Calculated properties

With r2SCAN meta-GGA, we obtain for Hf6Zn4InPb (#139) (+3% biaxial strain parallel to (001)) a mean density of states in a window of roughly ±0.4 eV centred on EF of 0.709 states/eV per atom and a ⟨σ∥⟩ (tension positive) of 3.376 GPa.

With HSE06 hybrid DFT, we obtain for Mg2ZrTaN4 (#10) a mean density of states in a window of roughly ±0.4 eV centred on EF of 0.169 states/eV per atom.

With MS-PBEl, we obtain for Sr4Cr2C (#141) (remark: not the ground state) a mean density of states in a window of roughly ±0.4 eV centred on EF of 0.809 states/eV per atom, a near-EF spin polarization of 11.08 % and a max. atomic spin moment ms of 4.301 μB.

With DFT-LDA, we obtain for HfNbF6 (#123) (P4/mmm atomic arrangement with 67% mixed pairs) a mean density of states in a window of roughly ±0.4 eV centred on EF of 0.685 states/eV per atom.

With r2SCAN+D3(BJ)-ATM, we obtain for HfTiNb2Se2Te6 (#1) a mean density of states in a window of roughly ±0.4 eV centred on EF of 0.547 states/eV per atom.

Calculations on NbMoSeTe3 (P-6m2) (-2.25% uniaxial strain along [1-100]) with r2SCAN+rVV10 yield a mean density of states in a window of roughly ±0.4 eV centred on EF of 0.549 states/eV per atom, an energy relative to the unstrained structure of 4.492 meV per atom and a uniaxial stress σ (positive in tension) of -2.401 GPa.

Calculations on La2CuO4 (Cmce) (+3% biaxial strain in the (001) plane) with optB88-vdW yield a mean density of states in a window of roughly ±0.4 eV centred on EF of 0.149 states/eV per atom.

With v2-sregTM, we obtain for YNbN2 (#156) (P3m1 atomic arrangement with 12% mixed pairs) a mean density of states in a window of roughly ±0.4 eV centred on EF of 0.316 states/eV per atom.

Calculations on VZnHgGa (#51) with vdW-DF-cx yield a mean density of states in a window of roughly ±0.4 eV centred on EF of 0.599 states/eV per atom.

Calculations on V5Rh6Ni (#71) (-3% uniaxial strain parallel to [100]) with r2SCAN+rVV10 yield a mean density of states in a window of roughly ±0.4 eV centred on EF of 0.938 states/eV per atom.

With GGA-PBEsol, we obtain for Zr3PtNiAgAl3 (#190) a mean density of states in a window of roughly ±0.4 eV centred on EF of 0.572 states/eV per atom and an energy relative to the P-6 ordering of 6.621 meV per atom.

With r2SCAN+D3(BJ), we obtain for Sb4S3 (#166) (-1% biaxial strain parallel to (0001)) a mean density of states in a window of roughly ±0.4 eV centred on EF of 0.097 states/eV per atom, an energy relative to the unstrained structure of 1.474 meV per atom and a ⟨σ∥⟩ (tension positive) of -0.941 GPa.

Calculations on YB6 (#221) with HISS yield a mean density of states in a window of roughly ±0.4 eV centred on EF of 0.105 states/eV per atom.

Calculations on Zr5CrN6 (#12) with HSE06 hybrid DFT (remark: not the ground state) yield a mean density of states in a window of roughly ±0.4 eV centred on EF of 0.218 states/eV per atom, a near-EF spin polarization of -5.70 % and a max. atomic spin moment ms of 2.568 μB.

With DFT-LDA, we obtain for C14 TiCr2 a mean density of states in a window of roughly ±0.4 eV centred on EF of 0.812 states/eV per atom.

Calculations on Y4In2O (P21/m) with SOGGA11 yield a mean density of states in a window of roughly ±0.4 eV centred on EF of 0.585 states/eV per atom.

With r2SCAN meta-GGA, we obtain for NbNi3 (#166) a mean density of states in a window of roughly ±0.4 eV centred on EF of 0.785 states/eV per atom and an energy difference ΔE with respect to the P21/m phase of 41.36 meV per atom.

Calculations on UNi2B2C (I4/mmm) (+2.25% uniaxial strain along [110], other dimensions held) with PBEsol+SOC yield a mean density of states in a window of roughly ±0.4 eV centred on EF of 1.063 states/eV per atom, a max. atomic spin moment ms of 0.766 μB and a maximum magnitude of the site-projected orbital moment of 0.740 μB.

Calculations on ZrTaMo2S8 (#25) (+1% biaxial strain parallel to (010)) with rev-vdW-DF2 yield a mean density of states in a window of roughly ±0.4 eV centred on EF of 0.544 states/eV per atom, an energy relative to the unstrained structure of 2.446 meV per atom and a ⟨σ∥⟩ (tension positive) of 2.158 GPa.

With GGA-PBEsol, we obtain for YbRu2O4 (P2/m) a mean density of states in a window of roughly ±0.4 eV centred on EF of 0.627 states/eV per atom.

Calculations on ErMoO4 (#141) with GGA-PBEsol yield a mean density of states in a window of roughly ±0.4 eV centred on EF of 1.341 states/eV per atom, a near-EF spin polarization of -67.41 % and a max. atomic spin moment ms of 2.432 μB.

Calculations on Ru4CoIr7 (C2) (-3.6% uniaxial strain along [010], other dimensions held) with OFR2 yield a mean density of states in a window of roughly ±0.4 eV centred on EF of 0.947 states/eV per atom.

With rVV10, we obtain for TaWV2Se8 (#44) (NSP calculation) a mean density of states in a window of roughly ±0.4 eV centred on EF of 0.681 states/eV per atom and an energy relative to the solution obtained from ferromagnetic initial spins of 79.07 meV per V atom.

With GGA-PBEsol, we obtain for MgLaYAl (#216) a mean density of states in a window of roughly ±0.4 eV centred on EF of 0.735 states/eV per atom.